Simulation summary

* tungsten carbide [P6̄m2], F bound to the W vacancy, 2 W and 6 C around the F atom, energy to form the vacancy counted, F₂ gas as the F source, removed W placed in a pure W reservoir: r2SCAN meta-GGA (remark: not checked against measurements) E_sol (no ZPE) 5.30 eV, heat of solution with zero-point correction 5.36 eV
* an extra Mo atom in amorphous Y2O3, charge +5, Fermi level at mid-gap, mean over cells' lowest sites: HSE06 on r2SCAN geometries (remark: not checked against measurements; a learned potential made the glass; the glass settled further in some cells) E_sol vs. isolated Mo atom -4.64 eV